Simulation summary

Q: What does r²SCAN+rVV10 give for PdSO3 (space group P21/m)?
A: The avg. Bader charge (Pd) is 0.86 e, the avg. Bader charge (S) is 2.97 e and the avg. Bader charge (O) is -1.28 e.

Task: estimate the r²SCAN result for La2CdIn (space group Fm-3m).
Answer: avg. Bader charge (La) 1.19 e, avg. Bader charge (Cd) -0.94 e and avg. Bader charge (In) -1.44 e

Task: estimate the r²SCAN result for ordered HfGe0.5Si0.5 (space group #11).
Answer: avg. Bader charge (Hf) 1.38 e, avg. Bader charge (Ge) -1.33 e and avg. Bader charge (Si) -1.43 e

Q: What does r²SCAN give for SrMgSn2 (space group #123)?
A: The avg. Bader charge (Sr) is 1.23 e, the avg. Bader charge (Mg) is 1.23 e and the avg. Bader charge (Sn) is -1.23 e.

Task: estimate the r²SCAN+rVV10 result for ordered Ta5Se0.5S1.5 (space group #99).
Answer: avg. Bader charge (Ta) 0.45 e, avg. Bader charge (Se) -0.94 e and avg. Bader charge (S) -1.17 e

Task: estimate the r²SCAN result for Fe2Zn11 (space group I-43m).
Answer: avg. Bader charge (Fe) -0.03 e and avg. Bader charge (Zn) 0.01 e

Task: estimate the r²SCAN result for Mg4Au2Sn (space group #166).
Answer: avg. Bader charge (Mg) 1.54 e, avg. Bader charge (Au) -2.48 e and avg. Bader charge (Sn) -1.22 e

Q: What does r²SCAN+U+rVV10 give for KTlCoI4 (space group #11)?
A: The avg. Bader charge (K) is 0.84 e, the avg. Bader charge (Tl) is 0.65 e, the avg. Bader charge (Co) is 0.87 e and the avg. Bader charge (I) is -0.59 e.

Q: What does r²SCAN give for Sr2Ni3RhSn4 (space group #115)?
A: The avg. Bader charge (Sr) is 1.39 e, the avg. Bader charge (Ni) is -0.55 e, the avg. Bader charge (Rh) is -0.88 e and the avg. Bader charge (Sn) is -0.06 e.

Task: estimate the r²SCAN+rVV10 result for SrYAuTe3 (space group #63).
Answer: avg. Bader charge (Sr) 1.50 e, avg. Bader charge (Y) 1.87 e, avg. Bader charge (Au) -0.47 e and avg. Bader charge (Te) -0.96 e

Q: What does r²SCAN+U give for Sr2CrWO6 (space group #14)?
A: The avg. Bader charge (Sr) is 1.63 e, the avg. Bader charge (Cr) is 1.90 e, the avg. Bader charge (W) is 2.83 e and the avg. Bader charge (O) is -1.33 e.

Task: estimate the r²SCAN result for YAgGe2 (space group #123).
Answer: avg. Bader charge (Y) 1.62 e, avg. Bader charge (Ag) -0.32 e and avg. Bader charge (Ge) -0.65 e

Q: What does r²SCAN give for YAu2Al2 (space group #129)?
A: The avg. Bader charge (Y) is 1.77 e, the avg. Bader charge (Au) is -2.58 e and the avg. Bader charge (Al) is 1.69 e.

Q: What does r²SCAN give for HfRu2Zn (space group #123)?
A: The avg. Bader charge (Hf) is 1.59 e, the avg. Bader charge (Ru) is -0.90 e and the avg. Bader charge (Zn) is 0.22 e.

Task: estimate the r²SCAN result for Fe3Pd12Cu (space group P4/mmm).
Answer: avg. Bader charge (Fe) 0.85 e, avg. Bader charge (Pd) -0.24 e and avg. Bader charge (Cu) 0.28 e

Task: estimate the r²SCAN+U result for Rb2Mn(SO4)2·6H2O (space group P21/c).
Answer: avg. Bader charge (Rb) 0.91 e, avg. Bader charge (Mn) 1.61 e, avg. Bader charge (H) 0.64 e, avg. Bader charge (S) 4.06 e and avg. Bader charge (O) -1.37 e

Task: estimate the r²SCAN+rVV10 result for C8H18N2O4 (space group #12).
Answer: avg. Bader charge (C) 0.55 e, avg. Bader charge (H) 0.17 e, avg. Bader charge (O) -1.28 e and avg. Bader charge (N) -1.16 e

Q: What does r²SCAN give for Ca(BF4)2 (space group #15)?
A: The avg. Bader charge (Ca) is 1.74 e, the avg. Bader charge (B) is 2.52 e and the avg. Bader charge (F) is -0.85 e.

Task: estimate the r²SCAN result for Sc5Co2Au (space group #140).
Answer: avg. Bader charge (Sc) 1.40 e, avg. Bader charge (Co) -2.05 e and avg. Bader charge (Au) -2.89 e

Task: estimate the r²SCAN result for Ca2RhCu3Ge4 (space group P-4m2).
Answer: avg. Bader charge (Ca) 1.41 e, avg. Bader charge (Rh) -0.73 e, avg. Bader charge (Cu) -0.27 e and avg. Bader charge (Ge) -0.32 e

Q: What does r²SCAN+rVV10 give for RbMgPO4·6H2O (space group Pmn21)?
A: The avg. Bader charge (Rb) is 0.90 e, the avg. Bader charge (Mg) is 1.78 e, the avg. Bader charge (H) is 0.64 e, the avg. Bader charge (P) is 3.86 e and the avg. Bader charge (O) is -1.43 e.

Q: What does r²SCAN+rVV10 give for K6PbBr8 (space group #148)?
A: The avg. Bader charge (K) is 0.84 e, the avg. Bader charge (Pb) is 1.16 e and the avg. Bader charge (Br) is -0.78 e.

Q: What does r²SCAN+rVV10 give for CaLaBi (space group #139)?
A: The avg. Bader charge (Ca) is 1.37 e, the avg. Bader charge (La) is 0.53 e and the avg. Bader charge (Bi) is -1.90 e.

Q: What does r²SCAN give for La3Ni6Sb5 (space group #59)?
A: The avg. Bader charge (La) is 1.51 e, the avg. Bader charge (Ni) is -0.33 e and the avg. Bader charge (Sb) is -0.51 e.